With optB88-vdW//r²SCAN+rVV10, we obtain for a full inhibitor layer of pinacolborane (bound by HBpin → BC6H12O2* + ½ H2) on bare W(110) (1.48 nm² cell, 2.7 molecules per nm²) (remark: r2SCAN+rVV10 missed its lab check on layers' densities and losses) a mean reaction energy per molecule of -1.28 eV.
Calculations on the reaction [C6H5O]* + HfCl4 → Cl* + [C6H5O]HfCl3 at a full inhibitor layer of phenol (bound by phenol → C6H5O* + H*; 1.7 per nm²), less one molecule per cell, on amorphous Si3N4, surface groups: 4.3 NH2/nm² + 4.3 NH/nm² (1.16 nm² cell, gas at 10 Pa) with transition-state theory on r²SCAN+rVV10 (remark: not checked against measurements; an unconfirmed saddle; its edge-sharing tetrahedra may be unusually reactive; one patch of a glass that a learned potential made; the slab has a lower form; with estimated vibrations) yield a log10 of the prefactor of the reaction from the adsorbed state in s⁻¹ (250 °C) of 13.1 and a log10 of the rate constant of the reaction from the adsorbed state in s⁻¹ (250 °C) of -9.0.